Ru₇Pt (P6̄m2) | hybrid DFT (HSE06) (remark: doubtful: it includes the strain energy of another functional's geometry) | heat of formation: 0.0 eV/atom
FeMn₃B₂ (Fmm2) | DFT (r2SCAN) | calculated band-gap energy: 0.0 eV
Y₂O₃ (R3̄c) | BLYP (remark: doubtful: it includes the strain energy of another functional's geometry) | heat of formation: -3.8 eV/atom; vs lab value: Y2O3 (Ia-3): formation enthalpy = -1905.3 kJ/mol (298 K)
Ag6AsPS8 (Pm), -0.8% uniaxial strain along [100] | CHGNet 0.3.0 (machine-learned potential) (remark: without LO-TO splitting) | highest optical phonon frequency at Γ: 374 cm^-1